When sulvanite-type TaCu₃Te₄ (temperature: 300) is calculated with Boltzmann equation in PET-MAD, on a structure that the potential relaxed and DFT didn't, the average phonon thermal conductivity at room temperature from Boltzmann transport with an ML potential is 5.83 W m-1 K-1, the lattice contribution to the thermal conductivity at room temperature, maximum over all directions (Boltzmann transport, machine-learnt potential) is 5.83 W m-1 K-1, the LTC in the most thermally resistive direction at room temperature from the phonon Boltzmann equation with MLIP force constants is 5.83 W m-1 K-1, the ratio of maximum to minimum directional lattice thermal conductivity at room temperature from the Boltzmann transport equation with a machine learning interatomic potential is 1.00, the mean lattice contribution to the thermal conductivity at room temperature with all elements monoisotopic (Boltzmann equation, machine-learnt potential) is 5.91 W m-1 K-1 and the MLIP-BTE average phonon linewidth normalized by frequency at room temperature is 1.30 %.

When trigonal MoGaInO₆ (P321) is calculated with r²SCAN with the gap of HSE06, with independent particles, the optical constant k of the film at 248 nm is 1.87 and the n_film(248 nm) is 2.09.

We ran DFT-r2SCAN on rhombohedral IrMg₃O₆ (R3̄) (remark: without scattering by spins) and found that its κL along a at room temperature (BTE, r2SCAN) is 5.59 W m-1 K-1, its κph(300 K) parallel to b from the Peierls–Boltzmann equation at the r²SCAN level is 5.59 W m-1 K-1, its r2SCAN BTE lattice thermal conductivity along c at room temperature is 5.12 W m-1 K-1, its direction-averaged phonon thermal conductivity of the isotopically pure crystal at room temperature from the Boltzmann transport equation with r2SCAN is 5.45 W m-1 K-1 and its lattice thermal conductivity along the most conductive direction at room temperature (BTE, r2SCAN) is 5.59 W m-1 K-1.

When triclinic ordered W₀.₅Mo₀.₅S₄ (P1) is calculated with vdW-DF-cx, the density ρ is 3.90 g/cc and the energy relative to competing phases is 21 meV atom⁻¹.

We ran r²SCAN, with independent particles on cubic Re₂TaTi (Fm3̄m) (gap: HSE06, wavelength: 365, period: 100, width: 30, height: 100) and found that its n_film(365 nm) is 4.08 and its optical constant k of the film at 365 nm is 2.64.

We ran r²SCAN+DMFT at 600 K with a fixed double counting, paramagnetic, with an assumed rate for phonons on τ-Co₂₁Ta₂B₆ (double counting: fixed, bands: r2scan, kelvin: 600) and found that its ρ(T = 600 K) calculated within DMFT is 88 μΩ-cm.

When tetragonal MgSiXe₄F₁₄ (I4) is calculated with r²SCAN+rVV10, the density ρ is 4.03 g/cc, the energy relative to competing phases is 55 meV atom⁻¹ and the atomisation energy per atom is 2.78 eV atom⁻¹.

When Ga2Te5 (C2/m) (temperature: 300) is calculated with Boltzmann equation in r²SCAN+rVV10, the lattice thermal conductivity (κxx + κyy + κzz)/3 at room temperature (r2SCAN, BTE) is 2.84 W m-1 K-1, the κ_lat along the lowest-conductivity axis (T = 300 K, BTE, r²SCAN) is 0.81 W m-1 K-1, the κL,max/κL,min at room temperature (r2SCAN, BTE) is 7.59, the mean relative phonon linewidth at room temperature (BTE, r2SCAN) is 2.05 % and the fraction of the phonon thermal conductivity carried by interband tunneling at room temperature (r2SCAN BTE) is 2.01 %.